{"compound": "AlN(10-10) with all Al on-top sites singly occupied by NH2 and all N on-top sites by H", "system": "band of the bend of NH bonded to Al and Hf (mixed with the antisymmetric Hf-N stretch of NH2 bonded to Hf; the lower in wavenumber of 2 such; one mode per cell) at the reacting site after the step N-H* + N-Hf(NH2)3* → (N)2Hf(NH2)2* + NH3 (earlier: HfCl4 binds at N-H and loses Cl as HCl, then NH3 replaces the grafted group's Cl with NH2, releasing HCl (three times)), slab model with a cell area of 0.9 nm²", "method": "GGA-PBEsol", "remark": "not checked against measurements; the product may have lower forms; rough, from few k-points", "infrared intensity (per cell, summed over both in-plane directions) [km/mol]": 16}
{"compound": "wurtzite Ga0.67Sc0.33N(0001) capacitor with short-circuited Cu(111) electrodes", "system": "single-domain film of 8 cation layers, minority cations ordered in zigzag chains, sharp interfaces, fcc Cu electrodes strained to the film lattice", "method": "r2SCAN+rVV10", "remark": "not checked against measurements", "lower principal strain of the electrode to fit the film (positive if tensile) [%]": -1.8, "higher principal strain of the electrode to fit the film (positive if tensile) [%]": -1.8}
{"compound": "Ca atom dissolved interstitially in amorphous Ga2O3", "system": "charge state +2, EF at midgap, averaged over the lowest-energy site of each cell", "method": "r²SCAN", "remark": "not checked against measurements; a learned potential made the glass", "solution energy (against bulk Ca) [eV]": -5.83, "solution energy (against a free Ca atom) [eV]": -7.94}
{"compound": "(101)-oriented alpha-cristobalite SiO2 with a silanol number of 4.9 OH/nm2 (all single silanols)", "system": "reaction O-SiHMe2* + NH3 → O-SiMe2(NH2)* + H2 (co-reactant's ligand exchange; following O-H* + SiH2Me2 → O-SiHMe2* + H2; the grafted Si is bonded to one O of the surface), computational cell spanning 1.63 nm^2", "method": "r2SCAN+rVV10", "highest occupied level of the slab (after the step, with any gaseous product gone, relative to vacuum) [eV]": -6.91, "lowest unoccupied level of the slab (after the step, with any gaseous product gone, relative to vacuum) [eV]": -1.12, "change in the cell's outward dipole (after the step, with any gaseous product gone, from the surface before the step) [e Å]": 0.31}
{"compound": "zinc-blende GaAs", "space_group": "F-43m", "system": "O on As's site next to a vacancy of Ga, net spin 2 μB at charge 0 and 1 μB at charge -1", "method": "HSE", "remark": "such energies were too low in their lab check", "vertical emission energy if radiative (electron capture at charge 0) [eV]": 0.92, "vertical photoionization energy (hole release from charge 0) [eV]": 0.43}
{"compound": "Mo(C6H6)2 adsorbate on tetragonal MoSi2(112) (Si termination) precovered with C6H6 at 1.2 nm⁻²", "system": "periodic surface cell of 1.65 square nanometres", "method": "rev-vdW-DF2", "remark": "an adsorbed state may be short-lived", "net Bader charge on the adsorbate [e]": 0.23, "work function change on adsorption [eV]": -0.78, "highest harmonic wavenumber of the adsorbate [cm-1]": 3091}
{"compound": "gaseous CuO2", "system": "name: copper dioxide", "method": "B2GP-PLYP-D3(BJ)//ωB97X-D3(BJ)", "remark": "this method's mean absolute error is over its lab check's limit; the double hybrid and the other functionals disagree; a ground state's spin is unsure", "adiabatic electron affinity [eV]": 4.10}
{"compound": "Si–Si bond scission in Si(OH)3-Si(SiH3)2GeH3 (SiGe cluster model) by aqueous F⁻", "system": "3 added explicit waters, c(etchant) = 1 mol/L, along the associative path", "method": "ωB97M-V/SMD//B3LYP-D4", "remark": "this method missed its lab check", "electronic energy of the product complex relative to the separated reactants [kJ/mol]": -138.0}
{"compound": "CuAl2", "space_group": "I4/mcm, No. 140", "system": "Zn randomly substituted for Al, 18% of Al sites, equivalent to 11.9 per 100 total lattice sites, no thermal vibrations, isotropic average", "method": "r2SCAN + Kubo-Greenwood on PBEsol geometries", "residual resistivity [μΩ cm]": 6.6, "residual resistivity per defect concentration [μΩ cm per % of sites]": 0.55}
{"compound": "aqueous conversion of [TaO(C7H4O3)(OH)2(H2O)]⁻ (distorted octahedral, singlet, ligand bound by 1 carboxyl O and 1 phenolic O) to [Ta(C7H4O3)(OH)4]⁻ (octahedral, singlet, ligand bound by 1 carboxyl O and 1 phenolic O)", "system": "balanced by liquid water; ligand, in any protonation state: salicylate", "method": "PBE0-D3(BJ)/SMD//B3LYP-D4 with no outer waters", "remark": "not checked against measurements", "standard Gibbs energy change at 25 °C [kJ/mol]": -0.2}
{"compound": "NbSi2", "space_group": "P6_222, No. 180", "method": "PBEsol + non-self-consistent spin-orbit coupling on rescaled r2SCAN geometries", "remark": "not checked against measurements", "bulk ballistic conductance per area at 300 K (along [11-2-3]) [×10¹⁵ S/m²]": 0.377}
{"compound": "intermediate of the gas-phase ligand exchange Hf(N(CH3)2)3Cp + AlH3 → HfH(N(CH3)2)3 + AlH2Cp", "system": "2S+1 = 1, both reactant-side and product-side bonds present", "method": "ωB97X-D3(BJ)", "entropy at 298 K and 1 bar relative to the separated reactants [J/(mol K)]": -155.5, "Hf-Al distance (additional bond between the two reactants) [Å]": 3.49, "Hf-Al Mayer bond order (additional bond between the two reactants)": 0.20, "total Hirshfeld charge on the first reactant's atoms [e]": 0.18}
{"compound": "RhAl", "space_group": "Pm-3m, No. 221", "system": "Mg randomly substituted for Al, 12% of Al sites, equivalent to 6.1 per 100 total lattice sites, no thermal vibrations, isotropic average", "method": "r2SCAN + Kubo-Greenwood on PBEsol geometries", "remark": "over 15% unsure, as the sampled cells differ; the extrapolation to zero broadening is over 20% unsure; the cells have too few levels near the Fermi level for a sure extrapolation", "residual resistivity [μΩ cm]": 4.9, "residual resistivity per defect concentration [μΩ cm per % of sites]": 0.80}
{"compound": "C2H4 adsorbed on Hf/N-terminated HfN(100)", "method": "detailed balance with unit sticking on r2SCAN+rVV10//rev-vdW-DF2", "remark": "the same calculation in rev-vdW-DF2 missed its lab check on binding energies", "log10 of the desorption rate constant in s⁻¹ (200 °C)": 0.8, "log10 of the desorption rate constant in s⁻¹ (300 °C)": 3.5, "log10 of the desorption rate constant in s⁻¹ (400 °C)": 5.3}
{"compound": "an O vacancy near the interface of amorphous Al2O3 on ZnO(11-20)", "system": "5.5 Å into the ZnO from interface 1, total charge 0, reaction: the O vacancy + H2 → 2 H on its cations", "method": "r2SCAN+rVV10", "remark": "one path at one site in one model; not checked against measurements", "forward barrier [eV]": 0.45, "reverse barrier [eV]": 1.49, "reaction energy (final less initial state) [eV]": -1.04}
{"compound": "Si-C bond scission of Si(OH)3-C6H5 by water in aqueous solution (cluster model of an as-made or plasma-exposed low-k film)", "system": "3 additional explicit water molecules, pure water, direct pathway without an adduct", "method": "ωB97M-V/C-PCM//B3LYP-D4", "remark": "this method missed its lab check", "Gibbs energy of the reactant complex relative to the separated reactants (25 °C) [kJ/mol]": 10.2, "Gibbs energy of the transition state relative to the separated reactants (Si-O forms, Si-C breaks and 4 H transfers, 25 °C) [kJ/mol]": 171.4, "Gibbs energy of the product complex relative to the separated reactants (25 °C) [kJ/mol]": -76.3}
{"compound": "N-doped SiGe (F-43m, 2.2×10²⁰ cm⁻³, 0.926% of Ge sites substituted)", "system": "ordered alloy, periodic array of neutral dopants, at the undoped r2SCAN lattice, a competing form, site symmetry -43m", "method": "r²SCAN", "remark": "not checked against measurements", "energy relative to the preferred form with site symmetry 3m [eV]": 0.42, "mean nearest-neighbor distance of N [Å]": 2.038, "displacement of N from the lattice site [Å]": 0.00}
{"compound": "gaseous GeMe3(OPh)", "system": "name: trimethyl(phenoxy)germane", "method": "binary-encounter-Bethe (BEB) theory on G0W0 levels//ωB97X-D3(BJ)", "remark": "not checked against measurements", "electron energy at the peak of the ionization cross section [eV]": 72}
{"compound": "−3.0% biaxially strained Si(001)-2×1 with H termination", "system": "neutral N atom on Si's site, computational cell spanning 2.22 nm^2", "method": "r2SCAN+rVV10", "change in the cell's outward dipole (with N in the top atomic layer, without that site's H, from the slab with N in the ninth atomic layer) [e Å]": 0.00}
{"compound": "an extra Pb atom in hydrogenated amorphous silicon nitride (SiN:H) with 20% H", "system": "charge 0, mean over cells' lowest sites", "method": "HSE06 on r2SCAN geometries", "remark": "not checked against measurements; the glass is a bond-switching model; the guest binds to a flaw of the glass in some cells", "solution energy (against a free Pb atom) [eV]": -0.95}
{"compound": "[GeCl(OH)(H2O)2] in aqueous solution", "system": "seesaw, S = 0", "method": "ωB97M-V/SMD//B3LYP-D4 with no outer waters", "Wiberg bond order from Ge to Cl": 0.78, "Wiberg bond order from Ge to hydroxide": 0.78, "Wiberg bond order from Ge to water": 0.21}
{"compound": "In-Ga-Zn oxide (amorphous, 1:4:1 metal atomic ratio)", "system": "O atom (bonded to 3 In and 1 Ga; 3.23 Å from the defect) at interstitial H (charge -1; as H on metal; nearest metals In at 1.9 Å, Ga at 1.9 Å, Zn at 2.6 Å, Ga at 2.8 Å and Zn at 3.1 Å)", "method": "LAK on r2SCAN geometries", "remark": "such values missed their lab check; a learned potential made the glass; usually not the lowest form at this charge; includes a lasting rearrangement of the glass", "quadrupole coupling C_Q of ¹⁷O [MHz]": 1.97}
{"compound": "beta-Si3N4", "system": "pair made of substitutional O on the N site and a N vacancy defect, N sites with 3 Si ligands, mean bond length 1.73 Å, and 3 Si ligands, mean bond length 1.74 Å, net spin moment 0 μB when the charge is 0 and 1 μB when it is -1, metastable geometry at charge 0", "method": "HSE", "remark": "such values missed their lab check", "relaxation energy (charge 0, from the geometry of charge -1) [eV]": 0.98, "Huang Rhys factor (charge 0, from the geometry of charge -1)": 26, "effective phonon energy (charge 0, along the 0/-1 configuration coordinate) [meV]": 31, "relaxation energy (charge -1, from the geometry of charge 0) [eV]": 1.27, "Huang Rhys factor (charge -1, from the geometry of charge 0)": 33, "effective phonon energy (charge -1, along the 0/-1 configuration coordinate) [meV]": 33}
{"compound": "VSi2", "space_group": "P6222", "system": "Br migration by the interstitial mechanism, at rest Br takes a site of Si and pushes that atom out", "method": "RPBE on rescaled r2SCAN geometries", "remark": "not checked against measurements; the lowest interstitial has a host atom off its site, which may take a high barrier to reach; in the undisturbed crystal it would dissolve less, bind to vacancies much more strongly and perhaps move faster; the small cell strains the saddle, raising its energy; by separate channels that join only at a higher energy", "migration barrier for diffusion within the (001) plane (without zero-point energy) [eV]": 1.56, "migration barrier for diffusion within the (001) plane (with zero-point energy from r2SCAN) [eV]": 1.56}